Calculations on ZnGePAs (R3m) with DFT-PBEsol yield a second-order elastic constant C33 of 132.7 GPa, a second-order elastic constant C44 of 31.95 GPa, a VRH Poisson's ratio of 0.276, an isotropic aggregate V_P of 5.003 km/s, a transverse elastic wave velocity in the polycrystal of 2.784 km/s and a Debye temperature (elastic) of 333.8 K.
Calculations on Y2CuIn (P4/mmm, tetragonal) with DFT-PBEsol yield a second-order elastic constant C33 of 102.6 GPa, a second-order elastic constant C44 of 43.51 GPa, an unscreened plasma energy averaged over polarisation directions of 3.616 eV, an intraband plasma energy for polarisation parallel to the basal plane of 3.576 eV, an intraband plasma energy for polarisation parallel to the c axis of 3.695 eV and a direction-averaged ρλ of 15.35 10⁻¹⁶ Ω m².